crystal	symmetry	system	theory	remark	result
PdZnP4	Pc	-3% uniaxial strain along [001], other dimensions held	DFT (PBE)	-	electron effective mass m* 0.29 m_e
ScInN2	P4/mmm, tetragonal	-	DFT (PBE)	doubtful	static dielectric constant 73.5
monoclinic disodium carbonate	-	+0.75% biaxial strain parallel to (001)	PBEsol+D3(BJ)	-	electron effective mass m* 0.62 m_e
CaNiBi	Pnma	-	DFT (PBE)	-	unit cell dimension a 7.459 Å; b-axis lattice constant 4.609 Å; unit-cell parameter c 7.852 Å
ZrTi3Se8	P-4m2, tetragonal	-	SevenNet-l3i5 (machine-learned potential)	without LO-TO splitting	top zone-centre optical mode 250 cm-1
rock-salt PbSe	Fm-3m	+2% biaxial strain in the (001) plane	DFT (PBEsol)	-	total energy per atom referenced to zero strain 9.867 meV per atom; direction-averaged in-plane stress σip (positive for tension) 2.580 GPa
sodium bromide	Fm-3m, cubic	keeping the NaCl lattice	DFT (PBEsol)	-	electron effective mass m* 0.29 m_e
GeSiO4	P321, trigonal	-1% biaxial strain parallel to (0001)	rigid-ion Morse (force field)	-	mean atomic volume 17.9 Å³/atom